{"compound": "tetragonal As1 Ba1 Bi1 Cu1", "space_group": "P4/nmm", "system": "neutral As-on-Cu antisite, 32-atom supercell", "method": "hybrid DFT (HSE06)", "density of states N(E) averaged over approximately E_F ± 0.4 eV [states/eV per atom]": 0.428}
{"compound": "In3Ga3S8", "space_group": "Imm2", "method": "DFT (PBEsol)", "density of states N(E) averaged over approximately E_F ± 0.4 eV [states/eV per atom]": 0.275}
{"compound": "trigonal Ba1 La2 Se3", "space_group": "P-3m1", "system": "S substitutional on Se (next to 3 Ba and 3 La), on 1 of 12 sublattice sites", "method": "DFT (r2SCAN)", "density of states N(E) averaged over approximately E_F ± 0.4 eV [states/eV per atom]": 0.459}
{"compound": "triclinic S2 Sn3 Te2", "space_group": "P-1", "method": "DFT (PBEsol)", "density of states N(E) averaged over approximately E_F ± 0.4 eV [states/eV per atom]": 0.365}
{"compound": "trigonal discandium carbide", "space_group": "P-3m1", "system": "B substitutional on C, on 1 of 9 sublattice sites", "method": "TM", "density of states N(E) averaged over approximately E_F ± 0.4 eV [states/eV per atom]": 0.815}
{"compound": "orthorhombic Au1 Mg2 Zn3", "space_group": "Fmmm", "method": "DFT (r2SCAN)", "density of states N(E) averaged over approximately E_F ± 0.4 eV [states/eV per atom]": 0.263}
{"compound": "A15 Nb3Al", "space_group": "Pm-3n", "system": "Pt substituting for Al, 12.5% Pt", "method": "DFT (r2SCAN)", "density of states N(E) averaged over approximately E_F ± 0.4 eV [states/eV per atom]": 1.096}
{"compound": "trigonal Ti2 W1", "space_group": "P-3m1", "method": "r2SCAN+SOC", "density of states N(E) averaged over approximately E_F ± 0.4 eV [states/eV per atom]": 1.322}